First-principles data

PET-OMAD-S (machine-learned potential) gives the Zn$_{5}$S$_{2}$Se$_{2}$Te(100) surface in Imm2, orthorhombic (4.0 Å thick film) a surface energy of 0.3 J/m2.
PBE+U predicts that the (110) surface of rutile TiO2 in P42/mnm (6.5 Å film) (remark: doubtful: it includes the strain energy of another functional's geometry) has a surface energy of 0.5 J/m2. Experimentally, TiO2 (rutile, P42/mnm) has a mean surface energy of 2.2 J/m² (calorimetry).
PBEsol gives the (11-20) surface of GaAl4As3Sb2 in R3m (8.3 Å film) a surface energy of 0.6 J/m2.
MACE-MPA-0 (machine-learned potential) predicts that the MnCoSeTe(11-20) surface in P3m1, trigonal (8.0 Å thick film) has a surface energy of 0.3 J/m2.
PBEsol gives the RhTaO$_{4}$(110) surface in I4$_{1}$md, tetragonal (4.7 Å thick film) a surface energy of 1.3 J/m2.
PBE predicts that the tetragonal LaVO$_{4}$(100) surface in I4$_{1}$/amd, tetragonal (7.5 Å thick film) has a surface energy of 0.4 J/m2.
PBE gives the TiHfCN(11-20) surface in R-3m, rhombohedral (7.8 Å thick film) (remark: doubtful: it includes the strain energy of another functional's geometry) a surface energy of 3.2 J/m2.
LDA predicts that the HfSe(11-20) surface in P-6m2, hexagonal (8.7 Å thick film) (remark: doubtful: it includes the strain energy of another functional's geometry) has a surface energy of 1.8 J/m2.